Computed values

Task: estimate the HSE result for NbTlF6 (space group R-3).
Answer: calculated band gap 5.28 eV

Task: estimate the r²SCAN+rVV10 result for Co2BiRbO6 (space group Cmcm) (spin-unpolarized).
Answer: formation energy -1.34 eV per atom

Task: estimate the r²SCAN+U result for Al2MnBeO6 (space group Pmn21).
Answer: energy above competing phases 28 meV/atom

Task: estimate the GGA-PBE result for GdYIr3Ga (space group R3m).
Answer: net magnetic moment 1.17 μB per atom

Q: What does r²SCAN+D4 give for SbBr3Cl2 (space group P63/mmc)?
A: The density is 3.40 g/cm³ and the energy above competing phases is 31 meV/atom.

Q: What does r²SCAN give for KVMoO6 (space group Cm)?
A: The net magnetic moment is 0.00 μB per atom.

Q: What does an optimally tuned hybrid give for α-K2CO3?
A: The calculated band gap is 8.04 eV.

Task: estimate the r²SCAN+U result for Mo2CrO8 (space group C2/m).
Answer: density 3.89 g/cm³

Task: estimate the r²SCAN result for PtFe2Ge (space group F-43m).
Answer: volume 13.4 Å³ per atom

Q: What does r²SCAN give for PtTa4P (space group P4/mcc)?
A: The net magnetic moment is 0.00 μB per atom.

Task: estimate the r²SCAN result for FeCo3B4 (space group Pmm2).
Answer: formation energy -0.25 eV per atom

Experiment gives Fe(CN)2 (amorphous) a density of 1.601 g/cm³ (298 K).
Q: What does r²SCAN give for Fe(CN)2 (space group P42/mnm)?
A: The density is 3.07 g/cm³, the energy above competing phases is 457 meV/atom and the cohesive energy is 5.50 eV/atom.

Task: estimate the HSE result for NaBC2O6 (space group I-42d).
Answer: calculated least direct gap 6.69 eV

Q: What does HSE give for NdLiSe2 (space group P3m1) (remark: 4f levels left out)?
A: The calculated least direct gap is 3.33 eV.

Task: estimate the HSE result for BeGaAsTe (space group P-421m).
Answer: calculated least direct gap 1.97 eV

Q: What does r²SCAN+U give for CdFeO3 (space group P-1)?
A: The lead of parallel spins over the best other order is -57 meV per magnetic atom.

Task: estimate the r²SCAN result for Sc3FeO6 (space group Cm).
Answer: net magnetic moment 0.00 μB per atom

Task: estimate the r²SCAN result for CuTiSiH (space group P4/nmm).
Answer: density 5.53 g/cm³, energy above competing phases 16 meV/atom, cohesive energy 4.31 eV/atom and states at Fermi level 0.19 per eV per atom

Task: estimate the r²SCAN result for Sn8Ni7 (space group P2/m).
Answer: density 8.84 g/cm³, energy above competing phases 15 meV/atom, cohesive energy 4.09 eV/atom and states at Fermi level 0.36 per eV per atom

Task: estimate the HSE result for HfZrI6 (space group P-62m).
Answer: calculated band gap 0.52 eV

Q: What does r²SCAN+U give for Cr5Na3O8 (space group R-3m)?
A: The formation energy is -2.17 eV per atom.

Q: What does HSE give for ScCoSn (space group Pnma)?
A: The calculated band gap is 0.00 eV.

Task: estimate the r²SCAN result for Bi3Au2Pd (space group R3m).
Answer: bulk modulus 83 GPa

Task: estimate the r²SCAN+rVV10 result for HfGeTe3 (space group C2/m).
Answer: volume 30.5 Å³ per atom

Task: estimate the r²SCAN result for In3KS4 (space group R-3m).
Answer: density 4.45 g/cm³, energy above competing phases 69 meV/atom and cohesive energy 3.35 eV/atom

As measured, SiO2 (P6222) has a density of 2.533 g/cm³ (β-quartz) and a cohesive energy of 1859 kJ/mol (β-quartz, 873 K, enthalpy of atomisation from thermochemical data).
Task: estimate the r²SCAN result for high quartz (SiO2).
Answer: density 2.44 g/cm³, energy above competing phases 10 meV/atom and cohesive energy 6.46 eV/atom

Q: What does GGA-PBE give for Mn2W (space group Fd-3m)?
A: The formation energy is -0.04 eV per atom.

As measured, CoSO4 (Cmcm) has an ordered moment of 3.3 μB (α, for Co, 4.2 K).
Q: What does r²SCAN+U give for CoSO4 (space group Cmcm)?
A: The largest atomic moment is 2.62 μB, the magnetisation is 0.00 T and the lead of parallel spins over the best other order is -7.1 meV per magnetic atom.

Q: What does r²SCANh give for Lu3BeSiAsS6 (space group P63)?
A: The net magnetic moment is 0.00 μB per atom.

Q: What does GGA-PBE give for WCu2O4 (space group Fd-3m)?
A: The density is 1.10 g/cm³, the energy above competing phases is 79 meV/atom and the cohesive energy is 5.32 eV/atom.

Task: estimate the r²SCAN result for Ta2Sr2O7 (space group Cmc21).
Answer: formation energy -3.33 eV per atom

Task: estimate the r²SCAN+U result for FeNiLi2O4 (space group P2/c).
Answer: density 4.69 g/cm³